compound, space group, functional, bulk modulus K [GPa]
ordered AlAs0.5P0.5, No. 123, GFN1-xTB (tight binding), 90